| formula | case | functional | remark | result |
|---|---|---|---|---|
| bare W(110) slab | reaction Mo(PhEt)2 → C16H19Mo* + H* (by C-H scission; Mo(PhEt)2 = bis(ethylbenzene)molybdenum) at a full inhibitor layer of aniline (bound by aniline → C6H6N* + ½ H2; 2.7 per nm²), less one molecule per cell,, 1.48 nm² surface unit cell, gas-phase pressure of 10 Pa | transition-state theory on optB88-vdW//r2SCAN+rVV10 | not checked against measurements; crowded by its periodic images; with estimated vibrations | log k (base 10, k in s⁻¹) for the surface reaction from the adsorbed state at 250 °C 9.4 |
| pristine TiN(100) | RuO4 adsorbed on a full inhibitor layer of diethyl sulfide (bound by Et2S → C2H5S* + C2H5*; 2.2 per nm²), 1.78 nm² periodic slab model | transition-state theory on rev-vdW-DF2//r2SCAN+rVV10 | not checked against measurements; its electronic state is in doubt; with estimated vibrations | E$_a$(molecular desorption, 250 °C) in the Arrhenius rate law 4.48 eV; log10 of the rate coefficient for molecular desorption in s⁻¹ at 150 °C -35.6; log10 of the rate coefficient for molecular desorption in s⁻¹ at 250 °C -25.3; log10 of the rate coefficient for molecular desorption in s⁻¹ at 350 °C -18.4 |
| NH$_2$-functionalized α-cristobalite SiO$_2$(101) (4.9 groups nm⁻²) | tricarbonyl(trimethylenemethane)ruthenium adsorbed, 1.63 nm² surface unit cell, gas-phase pressure of 10 Pa | transition-state theory on r2SCAN+rVV10 | not checked against measurements; the slab has a lower form; the surface is metastable, as it has a lower form | log10 of the equilibrium fractional coverage by the intact molecule at 250 °C, ignoring reactions -8.3 |
| amorphous WO3 with 4.1 OH per nm² (a model of tungsten's native oxide), carrying the product of O-H* + Ru(cymene)(chd) → O-Ru(chd)(cymene·H)* | H2 adsorbed, 1.46 nm² periodic slab model | transition-state theory on r2SCAN+rVV10 | not checked against measurements; one patch of a glass that a learned potential made | log10 of the pre-exponential for desorption of the adsorbed molecule without reaction, in s⁻¹, at 250 °C 12.0; log10 of the rate coefficient for molecular desorption in s⁻¹ at 150 °C 12.4; log10 of the rate coefficient for molecular desorption in s⁻¹ at 250 °C 12.4; log10 of the rate coefficient for molecular desorption in s⁻¹ at 350 °C 12.3; log10 of the rate coefficient for molecular desorption in s⁻¹ at 450 °C 12.2 |
| bare Mo(110) slab | reaction C4H10N* → C4H9* + HN* at a full inhibitor layer of butylamine (bound by BuNH2 → C4H10N* + ½ H2; 5.9 per nm²), 1.54 nm² periodic slab model | transition-state theory on optB88-vdW//r2SCAN+rVV10 | r2SCAN+rVV10 missed its lab check on layers' densities and losses; the products may lie far above their lowest places; the top and products are at different molecules of the layer; with estimated vibrations | log10 of the back-reaction rate constant in s⁻¹ at 250 °C -2.7 |
| (0001)-oriented β-Si$_3$N$_4$ surface functionalized with chlorine at 6.0 atoms/nm² and NH at 6.0 groups/nm² | reaction HfCl4 → HfCl4 (which only trades Cl with the surface, and is left with no bond to it), 1.50 nm² periodic slab model | ωB97M-V//r2SCAN+rVV10 | r2SCAN+rVV10 missed its lab check on barriers | reaction barrier from the adsorbed state 1.70 eV; ΔE‡ relative to the separated reactants 1.31 eV |
| bare Cu(100) slab | reaction Ru(tmm)(CO)3 → Ru(tmm)(CO)2* + CO* (Ru(tmm)(CO)3 = tricarbonyl(trimethylenemethane)ruthenium) at a full inhibitor layer of aniline (bound by aniline → C6H6N* + ½ H2; 3.9 per nm²), less one molecule per cell,, 1.01 nm² periodic slab model | rev-vdW-DF2//r2SCAN+rVV10 | not checked against measurements; the inhibitors move aside, over an unknown barrier | final-state energy with products adsorbed, relative to reactants at infinite separation 0.20 eV |
| HfO$_2$($\bar{1}$11) (monoclinic, hydroxylated, terminal OH 2.3/nm², bridging OH 2.3/nm²) | reaction Ru(tmm)(CO)3 → Ru(tmm)(CO)2* + CO (Ru(tmm)(CO)3 = tricarbonyl(trimethylenemethane)ruthenium), 1.31 nm² surface unit cell, gas-phase pressure of 10 Pa | transition-state theory on rev-vdW-DF2//r2SCAN+rVV10 | this method missed its lab check on sticking probabilities | activation energy for reaction out of the adsorbed state from the Arrhenius equation at 250 °C 1.46 eV; log k (base 10, k in s⁻¹) for the surface reaction from the adsorbed state at 250 °C -1.0; log10 of the back-reaction rate constant in s⁻¹ at 250 °C 10.3; lg of the reactive collision probability at the surface at 250 °C -13.4 |
| bare Ru(0001) slab | reaction TiBr4 → TiBr3* + Br* at a full inhibitor layer of (dimethylamino)trimethylsilane (bound by SiMe3(NMe2) → SiC5H14N* + ½ H2; 1.9 per nm²), 1.57 nm² periodic slab model | optB88-vdW//r2SCAN+rVV10 | not checked against measurements; the inhibitors move aside, over an unknown barrier | final-state energy with products adsorbed, relative to reactants at infinite separation -2.43 eV |
| clean tungsten-terminated WC(0001) | MoCl5 adsorbed on a full inhibitor layer of (dimethylamino)trimethylsilane (bound by SiMe3(NMe2) → SiC4H12N* + CH3*; 1.1 per nm²), 0.88 nm² periodic slab model | rev-vdW-DF2//r2SCAN+rVV10 | not checked against measurements | molecular adsorption energy (negative if bound) -3.60 eV |
| hydroxylated monoclinic ZrO2(-111), with 4.5 bridging OH per nm², carrying the product of O-H* + MoO2(acac)2 → O-MoO2(acac)* + Hacac | reaction MoO2(acac)* + H2 → (MoO2(acac)·H2)* (with its H-H bond parted), 1.33 nm² surface unit cell, gas-phase pressure of 10 Pa | transition-state theory on r2SCAN+rVV10 | not checked against measurements; a lower path may exist; with estimated vibrations | log10 of the pre-exponential factor for the reaction from the adsorbed state in s⁻¹ at 250 °C 11.9; log k (base 10, k in s⁻¹) for the surface reaction from the adsorbed state at 250 °C -6.0 |
| AlN(0001), with NH2 on three in four of the top Al atoms and NH3 on the rest, carrying the product of Mo(cht)(CO)3 → Mo(cht)(CO)2* + CO | H2 adsorbed, 1.00 nm² periodic slab model | transition-state theory on HSE06-D3(BJ)//r2SCAN+rVV10 | not checked against measurements; the polar slab has an unscreened field | E$_a$(molecular desorption, 250 °C) in the Arrhenius rate law 0.01 eV; log10 of the rate coefficient for molecular desorption in s⁻¹ at 150 °C 12.2; log10 of the rate coefficient for molecular desorption in s⁻¹ at 250 °C 12.3; log10 of the rate coefficient for molecular desorption in s⁻¹ at 350 °C 12.3; log10 of the rate coefficient for molecular desorption in s⁻¹ at 450 °C 12.2 |
| model Ru native oxide: disordered RuO$_2$ overlayer on Ru(0001), 3.8 OH per nm² | reaction Ru(EtCp)2 → C14H17Ru* + H* (by C-H scission; Ru(EtCp)2 = bis(ethylcyclopentadienyl)ruthenium) at a full inhibitor layer of butylphosphonic acid (bound by BuPO3H2 + OH* → PC4H10O3* + H2O; 3.8 per nm²), 1.57 nm² surface unit cell, gas-phase pressure of 10 Pa | transition-state theory on rev-vdW-DF2//r2SCAN+rVV10 | not checked against measurements; its electronic state is in doubt; one patch of a glass that a learned potential made; with estimated vibrations | log k (base 10, k in s⁻¹) for the surface reaction from the adsorbed state at 250 °C -12.4 |
| wurtzite-type CoO(0001) surface with a bridging OH coverage of 5.7 nm⁻² (model of the native oxide of Co) | reaction C4H9S* → C4H8 + SH* at a full inhibitor layer of butanethiol (bound by BuSH + OH* → C4H9S* + H2O; 5.7 per nm²), 1.40 nm² periodic slab model | r2SCAN+rVV10 | a structure isn't fully relaxed | H–S separation at the saddle point for the bond that forms 1.89 Å; d$_{TS}$(S–C) of the bond cleaved in the reaction 3.80 Å; d$_{TS}$(C–H) of the bond cleaved in the reaction 1.19 Å; lower bound on the imaginary frequency of the transition state 137 cm^-1; ΔZPE‡ -0.20 eV |
| a-Al$_2$O$_3$ with 7.2 F/nm² | reaction [C6H7N]* + HfCl4 → [C6H7N]·HfCl4 at a full inhibitor layer of aniline (bound by aniline → aniline*; 0.9 per nm²), 1.11 nm² periodic slab model | rev-vdW-DF2//r2SCAN+rVV10 | not checked against measurements; one patch of a glass that a learned potential made; the slab has a lower form | ΔE$_{rxn}$ (separated reactants → separated products) 1.12 eV |
| H/Si$_{0.5}$Ge$_{0.5}$(100)-(2×1) (two H per dimer, one on each atom) | MoF6 adsorbed, 1.22 nm² surface unit cell, gas-phase pressure of 10 Pa | transition-state theory on optB88-vdW//r2SCAN+rVV10 | not checked against measurements; an electron probably moves on adsorption; one random arrangement of the alloy | log10 of the equilibrium fractional coverage by the intact molecule at 250 °C, ignoring reactions -4.2 |
| amorphous MoO$_3$ with 4.1 OH/nm² (model of the native oxide on Mo) | reaction C2H5O* + H2 → EtOH + H* at a full inhibitor layer of ethanol (bound by EtOH + OH* → C2H5O* + H2O; 3.4 per nm²), 1.46 nm² surface unit cell, gas-phase pressure of 10 Pa | transition-state theory on r2SCAN+rVV10 | this method missed its lab check on layers' densities and losses; one patch of a glass that a learned potential made | activation energy for reaction out of the adsorbed state from the Arrhenius equation at 250 °C 1.52 eV; log10 of the pre-exponential factor for the reaction from the adsorbed state in s⁻¹ at 250 °C 10.9; log k (base 10, k in s⁻¹) for the surface reaction from the adsorbed state at 250 °C -3.8; log10 of the back-reaction rate constant in s⁻¹ at 250 °C 12.9; lg of the reactive collision probability at the surface at 250 °C -17.1 |